DFT results

When SrPuGe (P4/nmm) is calculated with r2SCAN, the wavelength (dip in reflectance) is 690 nm and the reflectance (dip in reflectance) is 33 %.
We ran r²SCAN+U on the actinium cobalt plutonium oxide Ac2CoPuO8 (P-1) and found that its net magnetic moment is 0.2 μB per atom.
When the Fe-Pd-Au compound Fe2Pd2Au (C2/m) is calculated with r2SCAN, the states at the Fermi level per eV per atom of its element (Fe 3d) is 0.66, the states at the Fermi level per eV per atom of its element (Pd 4d) is 0.20 and the states at the Fermi level per eV per atom of its element (Au 5d) is 0.10.
When the yttrium scandium oxide YSc4O (Cmcm) is calculated with r2SCAN, the plasma frequency is 2.23 eV, the rms Fermi velocity is 2.13 ×10⁵ m/s, the resistivity times mean free path is 22.7 ×10⁻¹⁶ Ω m², the lowest plasma frequency is 1.84 eV, the highest plasma frequency is 2.77 eV and the resistivity times mean free path along best axis is 17.1 ×10⁻¹⁶ Ω m².